{"compound": "LiVOsGe (lithium vanadium osmium germanide)", "space_group": "F-43m, #216", "method": "MS-PBEl", "remark": "doubtful", "electron band mass [m_e]": 0.66}
{"compound": "ZrMoNbN3", "space_group": "P3m1", "method": "DFT-PBEsol", "formation energy [eV atom⁻¹]": -1.11}
{"compound": "Mg3ZnTe4", "space_group": "P-43m", "system": "+4.5% biaxial strain in the (111) plane", "method": "DFT-PBEsol", "remark": "without LO-TO splitting", "top zone-centre optical mode [1/cm]": 257}
{"compound": "AuAlS2", "space_group": "P63/mmc", "method": "r2SCAN+D4", "reciprocal of the direction-averaged inverse hole effective mass [m_e]": 0.628}